{"compound": "Ti6BBi2", "space_group": "P-62m", "method": "r²SCAN", "width of hyperbolic range [eV]": 0.00, "mean interband ε2 from 800 to 2500 nm": 40}
{"compound": "BaSr3Al8", "space_group": "R3m", "method": "r²SCAN", "width of hyperbolic range [eV]": 0.00, "mean interband ε2 from 800 to 2500 nm": 38}
{"compound": "Ba3Zn2Ga3", "space_group": "C2/m", "method": "r²SCAN", "width of hyperbolic range [eV]": 0.00, "mean interband ε2 from 800 to 2500 nm": 33}
{"compound": "Sr4Ag3Al", "space_group": "Pmm2", "method": "r²SCAN", "width of hyperbolic range [eV]": 0.00, "mean interband ε2 from 800 to 2500 nm": 31}
{"compound": "Y2Pd4CuP3", "space_group": "P-4m2", "method": "r²SCAN", "width of hyperbolic range [eV]": 0.00, "mean interband ε2 from 800 to 2500 nm": 31}
{"compound": "MgCu2Ge", "space_group": "Cmcm", "method": "r²SCAN", "width of hyperbolic range [eV]": 0.00, "mean interband ε2 from 800 to 2500 nm": 31}
{"compound": "YCo3Ga2", "space_group": "P6/mmm", "method": "r²SCAN", "width of hyperbolic range [eV]": 0.00, "mean interband ε2 from 800 to 2500 nm": 43}
{"compound": "Cu14AlSi", "space_group": "Amm2", "method": "r²SCAN", "width of hyperbolic range [eV]": 0.00, "mean interband ε2 from 800 to 2500 nm": 40}